Task: estimate the DFT-r2SCAN result for Ru4NiAl3Ge2 (space group C2/m).
Answer: volume 13.0 Å³ per atom

Task: estimate the DFT-PBEsol result for orthorhombic C₄NbScTi₂ (space group Imma, No. 74).
Answer: volume 10.7 Å³ per atom

Q: What does BEEF-vdW give for monoclinic SeTe₃Zn₄ (space group Cm, No. 8)?
A: The volume is 28.7 Å³ per atom.

Q: What does PET-OMat-S (machine-learned potential) give for tetragonal FeIn₂Se₄ (space group I-42m, No. 121)?
A: The volume is 28.5 Å³ per atom.